formula & symmetry & method & remark & result \\
\hline
HfS$_{2}$(0001)/rhombohedral Ga$_{2}$O$_{3}$(0001) & - & r²SCAN+rVV10 & - & W$_{sep}$ 0.388 J m-2; smallest cross-interface atomic separation 2.72 Å; interface dipole (ID) -0.662 eV \\
KCl(100)/ErNiSb(100) heterojunction & - & r²SCAN+rVV10 with HSE06 band edges & 4f levels left out & valence band step from ErNiSb to KCl -5.78 eV; conduction band step from ErNiSb to KCl 0.414 eV \\
SrTiO$_{3}$(100)/SrBi$_{2}$Ta$_{2}$O$_{9}$(100) & - & r²SCAN+rVV10 & - & smallest cross-interface atomic separation 1.94 Å; interface dipole (ID) -1.34 eV \\
WN(10$\bar{1}$0)/GaSb(100) interface & - & r²SCAN+rVV10 with HSE06 band edges & this method failed a lab check: a barrier's change between two metals on one substrate & n-type Schottky barrier height 0.897 eV; p-type Schottky barrier height -0.283 eV \\
Sn(100)/BaO-ended BaZrO$_{3}$(001) & - & r²SCAN+rVV10 & - & interfacial separation 2.89 Å \\
Fm-3m CaF2(111) on Pm-3m SrTiO3(100), fit 3 & - & r²SCAN+rVV10 & - & W$_{sep}$ 0.598 J m-2; smallest cross-interface atomic separation 2.02 Å; interface dipole (ID) -0.354 eV \\
Fm-3m ScAs(100) on Fm-3m CdO(100) & - & r²SCAN+rVV10 & this method failed a lab check: work of separation & W$_{sep}$ 1.21 J m-2 \\
monoclinic AlFeNa$_{2}$O$_{4}$ & Pc, monoclinic & r²SCAN+U & - & heat of formation -2.31 eV per atom \\
LaCd(100)/hexagonal Si$_{3}$N$_{4}$(10$\bar{1}$0) interface & - & r²SCAN+rVV10 with HSE06 band edges & this method failed a lab check: a barrier's change between two metals on one substrate & n-type Schottky barrier height 3.21 eV; p-type Schottky barrier height 2.58 eV \\
cubic Al$_{2}$Fe$_{6}$H & Fm$\bar{3}$m, cubic & r²SCAN & - & V/N 11.0 Å3/atom \\
GaAs(111)B/Th$_{3}$N$_{4}$(0001) & - & r²SCAN+rVV10 & - & W$_{sep}$ 1.19 J m-2; smallest cross-interface atomic separation 1.85 Å; interface dipole (ID) 0.696 eV \\
SrHg(100)/LiF(100) interface & - & r²SCAN+rVV10 with HSE06 band edges & this method failed a lab check: a barrier's change between two metals on one substrate & n-type Schottky barrier height 5.96 eV; p-type Schottky barrier height 5.89 eV \\
BaO(100)/AuBr(001), lattice match 2 & - & r²SCAN+rVV10 & - & W$_{sep}$ 0.324 J m-2; smallest cross-interface atomic separation 2.91 Å; interface dipole (ID) -0.894 eV \\
Pnma YScO3(100) on F-43m ZnS(100), fit 2 & - & r²SCAN+rVV10 & - & W$_{sep}$ 0.917 J m-2; smallest cross-interface atomic separation 1.94 Å; interface dipole (ID) -1.03 eV \\
Fm-3m TiN(100) on Ibam SiSe2(010) & - & r²SCAN+rVV10 & - & smallest cross-interface atomic separation 2.87 Å; interface dipole (ID) -1.07 eV \\
TiIr$_{3}$(110)/CdF$_{2}$(110) interface, lattice match 2 & - & r²SCAN+rVV10 with HSE06 band edges & this method failed a lab check: a barrier's change between two metals on one substrate & n-type Schottky barrier height 0.318 eV; p-type Schottky barrier height 4.91 eV \\